First-principles data

V6Cr2Mo3In (space group Immm, No. 71), under 9 GPa by r2SCAN → cell volume per atom 13 Å³/atom